First-principles data

With DFT-HSE06, we obtain for ThLiAsO in P4/nmm a theoretical E$_g$^dir of 1.18 eV, a theoretical band-gap energy (incl. SOC) of 0.93 eV and a theoretical direct band gap with SOC of 0.99 eV.
Calculations on SrSHBr in P6$_3$mc with DFT-HSE06 yield a theoretical E$_g$^dir of 5.11 eV and a theoretical band-gap energy (incl. SOC) of 4.92 eV.
Calculations on PuLaO$_2$I$_2$ in P4mm with DFT-HSE06 yield a theoretical E$_g$^dir of 2.96 eV.
With r²SCAN+rVV10, we obtain for NpYCs$_2$S$_4$ in P2/m a theoretical E$_g$^dir of 0.87 eV and a theoretical band-gap energy (incl. SOC) of 0.64 eV.
With DFT-HSE06, we obtain for rhombohedral Bi2Te3 in R-3m a theoretical E$_g$^dir of 0.86 eV, a theoretical band-gap energy (incl. SOC) of 0.09 eV and a theoretical direct band gap with SOC of 0.19 eV. Measurements on it find a smallest direct gap of 0.18 eV and a band gap of 0.13 eV (tetradymite-type, 300 K).
With DFT-HSE06, we obtain for Ni3Sn2V(PO4)6 in R3 a theoretical E$_g$^dir of 2.69 eV and a theoretical band-gap energy (incl. SOC) of 2.56 eV.
Calculations on PbTa$_3$P$_6$O$_{24}$ in R3 with DFT-HSE06 yield a theoretical E$_g$^dir of 3.29 eV and a theoretical band-gap energy (incl. SOC) of 1.25 eV.
With DFT-HSE06, we obtain for Fr$_4$HBr$_3$ in Cmmm a theoretical E$_g$^dir of 4.06 eV, a theoretical band-gap energy (incl. SOC) of 3.73 eV and a theoretical direct band gap with SOC of 4.04 eV.
With DFT-HSE06, we obtain for ordered Na$_{1.5}$Li$_{0.5}$SnO$_3$ in C2/m a theoretical E$_g$^dir of 4.67 eV, a theoretical band-gap energy (incl. SOC) of 4.49 eV and a theoretical direct band gap with SOC of 4.67 eV.
Calculations on NpPa$_2$AcO$_8$ in I$\bar{4}$m2 with DFT-HSE06 yield a theoretical E$_g$^dir of 1.13 eV.
Calculations on TeOF$_2$ in Pca2$_1$ with r²SCAN+rVV10 yield a theoretical E$_g$^dir of 3.84 eV and a theoretical band-gap energy (incl. SOC) of 3.76 eV.
With DFT-HSE06, we obtain for MnCoRb$_2$S$_4$ in Fddd a theoretical E$_g$^dir of 0.87 eV.
Calculations on Ag5F7 in P-1 with DFT-HSE06 yield a theoretical E$_g$^dir of 0.80 eV.
Calculations on FrNd(SO4)2 in P-3 with DFT-HSE06 (remark: 4f levels left out) yield a theoretical E$_g$^dir of 7.13 eV, a theoretical band-gap energy (incl. SOC) of 7.07 eV and a theoretical direct band gap with SOC of 7.07 eV.
Calculations on SnTlF$_7$ in P2$_1$/c with DFT-r2SCAN yield a theoretical E$_g$^dir of 2.88 eV and a theoretical band-gap energy (incl. SOC) of 2.90 eV.
Calculations on Cs$_4$Sb$_2$O$_5$ in Cm with DFT-HSE06 yield a theoretical E$_g$^dir of 3.80 eV, a theoretical band-gap energy (incl. SOC) of 3.79 eV and a theoretical direct band gap with SOC of 3.79 eV.